{"compound": "interstitial H near the interface of amorphous Al2O3 on β-Ga2O3(-201)", "system": "0.2 Å into the β-Ga2O3 from interface 1, bonded to 1 O at charge +1, bonded to 3 Al at charge -1", "method": "HISS", "remark": "one site in one model; the same calculation in HSE06 missed its lab check", "charge transition level (CTL) +1/-1 with the β-Ga₂O₃ VBM set to zero [eV]": 5.08}
{"compound": "O vacancy defect near the interface of an amorphous SiO₂ film with a β-Ga₂O₃(2̄01) substrate", "system": "3.8 Å into the β-Ga2O3 from interface 2, at a site bonded to 3 Ga", "method": "DFT-HSE06", "remark": "one site in one model; a metastable level; this method missed its lab check", "charge transition level (CTL) +2/+1 with the β-Ga₂O₃ VBM set to zero [eV]": 3.06, "transition level below conduction band of β-Ga2O3 (+2/+1) [eV]": 1.13, "trap energy ET − EV for the +2/+1 transition, with respect to the a-SiO₂ valence band [eV]": 3.45, "depth of the (+2/+1) defect level below the conduction band edge of amorphous SiO₂ [eV]": 4.02, "charge transition level (CTL) +1/0 with the β-Ga₂O₃ VBM set to zero [eV]": 2.31, "transition level below conduction band of β-Ga2O3 (+1/0) [eV]": 1.88}